{"formula": "La2AgGa7", "sg": "P-4m2, tetragonal", "xc": "r²SCAN", "elastic modulus c11 [GPa]": 115, "elastic modulus c12 [GPa]": 54.8, "elastic modulus c13 [GPa]": 55.7, "elastic modulus c33 [GPa]": 137, "elastic modulus c44 [GPa]": 45.3, "elastic modulus c66 [GPa]": 43.4}
{"formula": "Sr2Ac2S5", "sg": "Cmce, orthorhombic", "xc": "r²SCAN+rVV10", "main component Vzz of the EFG tensor at Sr [×10²¹ V/m²]": -6.33, "η of the EFG at Sr": 0.88, "magnitude of the Sr quadrupole coupling constant [MHz]": 46.7, "highest Sr NQR frequency [MHz]": 7.27, "main component Vzz of the EFG tensor at Ac [×10²¹ V/m²]": 11.3, "η of the EFG at Ac": 0.50}